According to GLLB-SC, α-NaS (+2% [11-20] uniaxial strain) has a calculated band gap of 2.06 eV.
According to PBEsol, InNbO4 (No. 115) has a calculated band gap of 2.01 eV.
According to PBEsol, IrScSi3 (No. 107) (constrained to the LaIrSi3 lattice) has a calculated band gap of 0.00 eV.
According to PBEsol0, cubic Ge2In2O7 ((110)-plane biaxial strain: +0.5%) has a calculated band gap of 3.67 eV. When unstrained Ge2In2O7 (C2/m) is measured, the band gap is 4.43 eV.